Calculated properties

Q: What does DFT-r2SCAN give for Pd$_{5}$Se$_{8}$ (palladium selenide) in F$\bar{4}$3m?
A: The magnetic moment per atom is 0.00 μ_B/atom.

Q: What does r2SCAN+U give for FeO in Immm (remark: the magnetic order is undecided)?
A: The magnetic moment per atom is 0.00 μ_B/atom.